We ran HSE06-D3(BJ)//r2SCAN+rVV10 with a CCSD(T) cluster correction on the reaction SiH4(g) → SiH3* + H* (dissociative adsorption) at the two atoms of one dimer (bare Si and bare Si) on otherwise H-covered Si(001) with a (2×1) reconstruction (2.36 nm² surface cell) (remark: r2SCAN+rVV10 missed its lab check on barriers) and found that its activation energy from the adsorbed state is 0.32 eV, its transition-state energy relative to the separated reactants is 0.08 eV, its reverse barrier height Eb,rev is 2.41 eV and its overall reaction barrier, maximum energy rise from any state to a subsequent state is 0.32 eV.
We ran HSE06-D3(BJ)//r2SCAN+rVV10 with a ωB97M-V cluster correction on the etch step (*O)3Si(OH) + H2O(g) + NH3(g) → (*O)2Si(OH)2 + *OH + NH3(g) (H2O breaking the Si-O back bond, with NH3 as the proton's relay) on hydroxylated (101) face of α-cristobalite (SiO2) bearing 4.9 Q³ silanols per nm² (1.63 nm² surface cell) (remark: r2SCAN+rVV10 missed its lab check on barriers) and found that its activation energy from the adsorbed state is 1.14 eV, its transition-state energy relative to the separated reactants is -0.09 eV and its ΔE‡_rev (adsorbed products → TS) is 0.24 eV.
When the reaction SiCl2(g) + H* → SiHCl2* (insertion in a surface bond) at a surface Ge atom next to Ge on H-covered Si(001)-2×1 (2.36 nm² cell) is calculated with ωB97M-V//r2SCAN+rVV10 (remark: not checked against measurements), the activation energy from the adsorbed state is 0.78 eV, the transition-state energy relative to the separated reactants is 0.29 eV, the reverse barrier height Eb,rev is 2.27 eV and the overall reaction barrier, maximum energy rise from any state to a subsequent state is 0.78 eV.
When the etch step (*N)2(*NH)SiF + H2O(g) → (*N)(*NH)SiF(OH) + *NH (H2O breaking the Si-N back bond (to *N)) on a-Si3N4 with 4.3 NH2/nm² and 4.3 NH/nm² (site: Si, initial bonds: F 1.61 Å, N 1.70 Å, N 1.78 Å, N 1.82 Å, bond broken: 1.82 Å, cell area: 1.16 nm²) is calculated with HSE06-D3(BJ)//r2SCAN+rVV10 (remark: r2SCAN+rVV10 missed its lab check on barriers; its edge-sharing tetrahedra may be unusually reactive; one patch of a glass that a learned potential made; one site of one small amorphous model; the surface is metastable, as it has a lower form), the activation energy from the adsorbed state is 1.43 eV, the transition-state energy relative to the separated reactants is 0.73 eV and the back-reaction barrier is 2.68 eV.